Task: estimate the HISS+SOC result for SnGeBi2Se5 (space group Cm) (remark: doubtful).
Answer: directionally averaged hole effective mass (harmonic mean) 0.293 m_e

Task: estimate the PBEsol+D3(BJ) result for CaCdC4N4S4 (space group C2).
Answer: directionally averaged hole effective mass (harmonic mean) 1.956 m_e

Task: estimate the r²SCAN+SOC result for Rb2LiAlF6 (space group P-3m1) (remark: doubtful).
Answer: directionally averaged hole effective mass (harmonic mean) 7.515 m_e

Q: What does LDA give for LaScO3 (space group P21/m) (remark: doubtful)?
A: The directionally averaged hole effective mass (harmonic mean) is 2.018 m_e.